DFT results

PBE0-D3(BJ)//ωB97X-D3(BJ) gives dissociative electron attachment to gas-phase WCl$_2$Br$_3$ yielding WCl$_2$Br$_2$⁻ + Br (remark: not checked against measurements) a thermochemical threshold at 0 K of -0.07 eV. CCSD(T) with measured sublimation enthalpies and rev-vdW-DF2's formation energy of the solid predicts that the overall reaction Ni(CO)$_4$(g) + 2 SiH$_3$N(CH$_3$)$_2$(g) = NiSi$_2$(s) + 2 CH$_3$NCH$_2$(g) + 4 CO(g) + 4 H$_2$(g) has a ΔH_298K for the reaction of 2.97 eV.